DFT-r2SCAN run on trinickel aluminide (space group Pm-3m), Br bound to the Ni vacancy, Br next to 8 Ni and 4 Al (remark: run without spin, though r2SCAN would give the crystal moments) finished: Bader charge on Br = -0.67 e, Br Bader volume = 16.6 Å³
DFT (LDA) run on bilayer of BiTeBr (Br-Bi-Te from the bottom) on BiTeBr (Te-Bi-Br from the bottom) sliding from AbC AbC to AbC BcA stacking, sites lettered from the bottom, anions in capitals (remark: not checked against measurements) finished: lattice constant set equal to that of the freestanding monolayer = 4.211 Å, sliding barrier out of AbC AbC stacking = 20.46 meV per unit cell, areal energy barrier to sliding, leaving the AbC AbC stacking configuration = 1.332 meV/Å^2, sliding barrier starting from the AbC BcA stacking configuration = 17.61 meV per unit cell, maximum interlayer shear stress for sliding out of AbC AbC stacking = 283 MPa
ωB97M-V/SMD//B3LYP-D4 run on first transition state in the aqueous cleavage of the Ge-Ge bond of Ge(OGeH3)2(GeH3)-GeH3 (a cluster model of germanium under its native oxide) by water, 3 further explicit waters, in pure water, associative path; at this point: Ge-O forms and 2 H transfers finished: Wiberg bond index of the Ge–Ge bond to the leaving group = 0.91, intrinsic atomic orbital (IAO) charge on the Ge center = 0.90 e, leaving-germanium IAO charge = 0.23 e, Wiberg bond order (WBO) of the forming germanium–oxygen bond = 0.44
optB88-vdW//rev-vdW-DF2 run on Al(N(CH3)2)(acac)* decomposition to Al(N(CH3)2)* + acac* over RuAl(110) (Al/Ru-terminated), acac: acetylacetonate (remark: this method puts whole depositions too far uphill) finished: ΔE of reaction with adsorbates at infinite separation = 0.83 eV
harmonic transition-state theory on RPBE//rev-vdW-DF2 run on reaction Ir(EtCp)(chd)* → Ir(cyclo[CH2CHCHCHCHCH])(EtCp)* + H* on Ir(100), chd: 1,3-cyclohexadiene finished: log10 of the reactive sticking coefficient at 300 °C = -11.3
DFT-PBEsol run on wurtzite AlN co-doped with In (8.33% of cation sites) and Y (8.33% of cation sites), stress-free, one quasi-random Al40In4Y4N48 cell, uniform polarization reversal through the layered hexagonal structure (remark: not checked against measurements) finished: ferroelectric switching barrier = 224.2 meV per formula unit, ΔE(reversed − initial), same dopant site occupancy = 4.6 meV per formula unit, spontaneous polarization Ps (half the switched charge along c) = 124.7 μC/cm²
PBEsol on HSE06 geometries run on hafnon (hafnium orthosilicate), point defect Zn_Hf, charge -1, spin 1/2, about Cs symmetry, nucleus: Hf with 8 O at 2.08 to 2.30 Å, 2.16 Å from the atom with the most spin (remark: this charge is never the stable one) finished: net unpaired spin inside the atomic Voronoi polyhedron = -0.007 electrons
r2SCAN on r2SCAN+rVV10 geometries run on bare GaN(10-10), O atom (in C5HF6O2; bonded to C, and to Ga of the surface; O-C 1.32 Å, O-surface Ga 1.87 Å) of reacted hexafluoroacetylacetone (enol) (split into C5HF6O2 (on Ga and N) and H (on N)), coverage 1.01 per nm² (remark: other products may be lower) finished: Bader charge on O in the ground state = -1.20 e, Bader atomic charge q(O) in the core-hole final state, hole charge counted = -0.71 e, core-hole-induced increase in the adsorbate's Bader electron count (overestimates CT) = 0.25
PBEsol on r2SCAN geometries run on hafnium dioxide, Hf primary knock-on atom (PKA), monoclinic baddeleyite structure, axes a < b < c, β = 99°, bonded to 7 O, 192-atom cell at 0 K, kicked about 3° off [-100], 46° from pointing at a bonded neighbour, on a line that passes 0.9 Å from the O atom 3.4 Å ahead, one trajectory after a recoil of 46.9 eV (remark: not checked against measurements) finished: highest potential energy of any trajectory frame, referenced to the ideal crystal = 29.22 eV
binary-encounter-Bethe (BEB) theory on G0W0 levels//ωB97X-D3(BJ) run on gaseous ReF, name: rhenium monofluoride (remark: not checked against measurements; a ground state's spin is unsure) finished: peak electron-impact TICS = 7.60 Å², position of the maximum in the electron ionisation cross-section = 71 eV
rev-vdW-DF2 run on atomic S on the Si-terminated hexagonal MoSi2(10-11) surface, 1.4 S atoms/nm², most stable site finished: z(S) − z(top atoms of clean surface) = 0.98 Å, d_min(S–Si) = 2.24 Å, d_min(S–Mo) = 2.52 Å, S Bader charge = -1.07 e
harmonic transition-state theory on RPBE//rev-vdW-DF2 run on SiH2I2* → SiHI2* + H* on the Si-terminated CoSi2(111) surface with 3.4 acac/nm² preadsorbed, 1.49 nm² cell, acac: acetylacetonate (remark: the layer has a lower arrangement that the search missed; the surface itself rearranges; counts from the reactant's rearranged layer; the top may be too high, as its layer is in a higher form than the reactant's) finished: decadic logarithm of the reactive sticking coefficient at 300 °C in the absence of blocking by the layer = -24.9
ωB97M-V/C-PCM//B3LYP-D4 run on aqueous In(OH)2(H2O)-AsH2 + OH⁻ reaction (In–As cleavage, InAs cluster model), 4 further explicit waters, etchant at 1 mol/L, hydrolysis (remark: this method missed its lab check; the change with temperature is unreliable; the metal has fewer neighbors than in many solids, so may react far more easily than its film; the metal may hold too few waters; ωB97M-V's barriers on metals are below measured ones) finished: base-10 logarithm of the per-bond Eyring rate in s⁻¹ at 80 °C and an etchant concentration of 1 mol L⁻¹ = -3.3
binary-encounter-Bethe (BEB) theory on G0W0 levels//ωB97X-D3(BJ) run on gaseous Ir(MeCp)(cod), name: (1,5-cyclooctadiene)(methylcyclopentadienyl)iridium (remark: not checked against measurements) finished: total ionisation cross section σ_ion for 8 eV electrons = 0.336 Å², total ionisation cross section σ_ion for 10 eV electrons = 2.10 Å², total ionisation cross section σ_ion for 12 eV electrons = 4.81 Å², total ionisation cross section σ_ion for 15 eV electrons = 10.3 Å², total ionisation cross section σ_ion for 20 eV electrons = 20.3 Å², total ionisation cross section σ_ion for 30 eV electrons = 34.2 Å²
r2SCAN on HSE06 geometries run on cubic indium sesquioxide, (Al_In + Mo_In) complex, charge +1, spin 1, on the In site with 6 O at a mean 2.18 Å and the In site with 6 O at a mean 2.19 Å, about C1 symmetry, nucleus: O with 1 Mo at 2.01 Å, 1 Al at 2.15 Å and 2 In at 2.25 to 2.28 Å, 2.01 Å from the atom with the most spin finished: net unpaired spin inside the atomic Voronoi polyhedron = 0.041 electrons
optB88-vdW//rev-vdW-DF2 run on Hf(NH2)(HF)F3* dissociation into Hf(NH2)F3* and HF* on the Hf/N-terminated HfN(100) surface (remark: the same calculation in rev-vdW-DF2 missed its lab check; freeing the products takes more than this barrier; a reactant or product has no intact minimum) finished: energy barrier for the surface reaction from the adsorbed initial state = 0.27 eV
ωB97M-V/SMD//B3LYP-D4 with 12 explicit outer waters and a learned potential's vibrations run on the aqueous conversion of [Zr(C6H12NO3)(OH)(H2O)] (octahedral, singlet, ligand bound by 3 alcohol O and 1 amine N) to [Zr(C6H13NO3)(OH)2] (octahedral, singlet, ligand bound by 2 alcohol O, 1 alcohol OH and 1 amine N, protonated at coordinated alcohol O), balanced by liquid water; ligand, in any protonation state: triethanolamine (remark: not checked against measurements; unsure by about 10 kJ/mol) finished: ΔG° at 25 °C = 7.0 kJ/mol
HSE06 ΔSCF on r2SCAN geometries run on indium zinc oxide (amorphous, 1 In per 2 Zn), Zn atom (neighbours O at 1.96, 2.02, 2.02 and 2.07 Å; nearest metal Zn at 3.17 Å; 2.24 Å from the defect) at interstitial H (charge +1; as a hydroxyl; nearest metals Zn at 2.2 Å, Zn at 2.5 Å, In at 2.6 Å, In at 2.6 Å and In at 2.8 Å) (remark: not checked against measurements; a learned potential made the glass; without the cell's charged background, about 0.2 eV higher per unit of positive charge) finished: core-electron binding energy shift ΔCEBE of Zn 2p from the Zn mean in the defect-free film = 0.24 eV
rev-vdW-DF2 run on SiH2Cl2 adsorbed on bare ZrN(100), coverage 0.73 per nm², reacted: split into SiH2Cl (on Zr) and Cl (on Zr), 1 Si-Cl bond opened (remark: the same calculation in r2SCAN+rVV10 missed its lab check; other products may be lower) finished: reactive chemisorption energy, gas-phase reference (negative = exothermic) = -2.81 eV
DFT-HSE06 run on monoclinic zirconium oxide, (La_Zr + V_O) complex, charge +2, spin 1/2, on the O site with 3 Zr at a mean 2.09 Å, about C1 symmetry, nucleus: O with 2 Zr at 1.98 to 2.19 Å and 1 La at 2.40 Å, 2.43 Å from the atom with the most spin finished: principal component of A(¹⁷O) with the smallest absolute value = -1.08 MHz, ¹⁷O principal hyperfine coupling constant (middle by magnitude) = -1.59 MHz, ¹⁷O A-tensor eigenvalue of largest magnitude = -95.6 MHz, core spin-polarisation contribution to A_iso(¹⁷O) = 27.0 MHz
r2SCAN ΔSCF on HSE06 geometries run on Si2N2O on (001)-oriented Si, N atom (bonded to 4 Si at 1.79 to 1.93 Å; 4.4 Å from the defect's centre; 0.6 Å into the amorphous Si2N2O from the interface) at an N vacancy (charge +1; 3.2 Å into the amorphous Si2N2O from the interface) in a stack (remark: atoms' shifts narrowly missed their lab check; one small model of the interface) finished: N 1s binding energy shift with respect to the same atom without the defect = 1.72 eV
G0W0@ωB97X-D3(BJ)//ωB97X-D3(BJ) run on gaseous InH3(NHMe2), name: (dimethylamine)trihydridoindium (remark: not checked against measurements) finished: vertical ionization energy from occupied level 8 (counted from the HOMO, degenerate levels as one) = 16.9 eV, vertical ionization energy from occupied level 9 (counted from the HOMO, degenerate levels as one) = 17.9 eV, vertical ionization energy from occupied level 10 (counted from the HOMO, degenerate levels as one) = 22.0 eV, vertical ionization energy from occupied level 11 (counted from the HOMO, degenerate levels as one) = 23.3 eV, vertical ionization energy from occupied level 12 (counted from the HOMO, degenerate levels as one) = 24.0 eV, vertical ionization energy from occupied level 13 (counted from the HOMO, degenerate levels as one) = 29.6 eV
LAK ΔSCF on r2SCAN geometries run on amorphous indium gallium zinc oxide with an atomic ratio of In:Ga:Zn = 10:1:1, O atom (neighbours In at 2.08 Å (which has 3 O), In at 2.12 Å (5 O), In at 2.26 Å (5 O), In at 2.52 Å (6 O); 2.87 Å from the defect) at an O vacancy (charge 0; the missing O was bonded to 4 In; nearest metals In at 1.4 Å, In at 2.1 Å, In at 2.2 Å, In at 2.5 Å and In at 3.8 Å) (remark: not checked against measurements; a learned potential made the glass; it may ionize in a larger cell) finished: core-electron binding energy shift ΔCEBE of O 1s from the O mean in the defect-free film = -0.40 eV
r2SCAN on r2SCAN+rVV10 geometries run on hexagonal 2H-MoSe2 (P63/mmc) with Se sites 1% occupied by Br (3.2×10²⁰ dopants/cm³), bulk layered crystal, periodic array of neutral dopants, at the undoped r2SCAN+rVV10 lattice, no spin-orbit coupling (remark: not checked against measurements; one dopant per cell can't show mixed charge states) finished: free-electron density normalized to the dopant density (n/N_dop) = 1
rev-vdW-DF2 with HSE06 band edges run on MgZnO2 (space group Pmc21), interstitial Ru, an ordered alloy, with the pure elements as reservoirs (remark: a lower state may be missing; an unsure finite-size correction; not checked against measurements) finished: defect formation energy E^f for a mid-gap Fermi level = 4.44 eV, defect charge state q (EF at midgap) = 2 e
DFT-HSE06 run on cubic gallium(III) arsenide, (Se_As + H_i) complex, charge +1, spin 1/2, about C3v symmetry, nucleus: Ga with 1 H at 1.69 Å and 3 As at 2.42 Å, 3.45 Å from the atom with the most spin (remark: this charge is never the stable one; the isotropic part lacks core polarization) finished: gallium-69 contact hyperfine constant = 352 MHz, ⁶⁹Ga anisotropic hyperfine parameter b (A∥ = a + 2b) = 80.4 MHz
DFT-r2SCAN run on V_O + NH complex near the a-HfO2/a-In2O3 interface, 2.0 Å into the amorphous HfO2 from interface 1 (remark: one site in one model; the passivant doesn't stay bonded at the defect; the defect moves or rebonds away from this site; this method missed its lab check) finished: O–H interatomic distance, q = +6 = 0.976 Å, harmonic-approximation O-H stretch wavenumber ν̃ at q = +6 = 3558 cm⁻¹, anharmonic O–H stretch-mode frequency at charge state +6 = 3338 cm⁻¹, harmonic vibrational frequency of the O-D stretch, charge +6 = 2590 cm⁻¹, anharmonic O-D stretching frequency, charge state +6 = 2474 cm⁻¹
HSE06 ΔSCF on r2SCAN+rVV10 geometries run on hydroxylated α-Al2O3(0001), with 15.3 bridging OH per nm², Cl atom (in Cl4Si2; bonded to Si; accepting an H bond from O; one of 3 alike) of the adsorbed product of the step O-H* + O-Si(SiCl3)Cl2* → (O)2Si(SiCl3)Cl* + HCl (earlier: Si2Cl6 binds at O-H and loses Cl as HCl; SiCl3 = trichlorosilyl), coverage 0.73 per nm² (remark: its lab check passed, but had no case like this; the product may have lower forms) finished: BE(Cl 2p3/2) relative to E_vac of the surface prior to adsorption (single-line experimental calibration) = 204.37 eV
rev-vdW-DF2 run on N2H4 adsorbed on Mo(321) precovered with 10.8 F per nm², 1.11 nm² cell (remark: the layer rearranges into a higher form than its reference, and a lower one may exist) finished: net Bader charge of the adsorbate = 0.22 e, ΔΦ_ads = -0.72 eV, largest harmonic frequency of the adsorbed species = 3383 cm⁻¹
DFT-r2SCAN run on a C dangling bond (backed by three Si) near the interface of Al2O3 on 4H-SiC(0001), 0.9 Å into the 4H-SiC from interface 2, the C face, (000-1), of 4H-SiC against Al2O3, total charge 0, reaction: C-H → bare C + H in a nearby bond (remark: one path at one site in one model; may include a change elsewhere in the stack; only H's modes are counted; the same calculation in HSE06 missed its lab check) finished: zero-point energy correction to the forward activation energy, with hydrogen = -0.142 eV, zero-point vibrational energy (ZPVE) correction to the forward barrier height, deuterium case = -0.100 eV, ΔZPE‡_rev (H) = -0.138 eV, zero-point energy correction to the reverse barrier for deuterium = -0.098 eV, ΔE_ZPE (reaction, H) = -0.004 eV, difference in zero-point energy between products and reactants, with deuterium = -0.003 eV
ωB97M-V/C-PCM//B3LYP-D4 run on aqueous cleavage of the Si-N bond of Si(SiH3)2(NH2)-NHSiH3 (a cluster model of silicon-rich nitride) by water, 3 further explicit waters, in pure water, associative path (remark: this method missed its lab check) finished: relative Gibbs energy of the post-reaction complex (25 °C, separated reactants as zero) = -17.7 kJ/mol
rev-vdW-DF2 run on clean Ru(0001) surface, band of the C-H stretch of CH3 bonded to N (the 2nd highest in wavenumber of 4 such; 4 modes per cell) at the reacting site after the step Ti(NMe2)4 → Ti(NMe2)3* + NMe2*, 1.0 nm² cell (remark: the product may have lower forms) finished: average length of the bonds undergoing the stretching vibration = 1.110 Å